Simulation summary

bare TiN(100), reaction MoCp2H2 → MoH2(C5H5)* + C5H5* (MoCp2H2 = bis(cyclopentadienyl)dihydridomolybdenum) at a full inhibitor layer of aniline (bound by aniline → C6H6N* + ½ H2; 4.5 per nm²), 1.78 nm² cell by optB88-vdW//r2SCAN+rVV10 (remark: not checked against measurements; from a constrained structure, not a true saddle; the inhibitors move aside, over an unknown barrier) => saddle-point energy relative to the isolated reactants 3.80 eV, change in transition-state energy due to the inhibitor (inhibited − uninhibited, most favorable site on each) 5.75 eV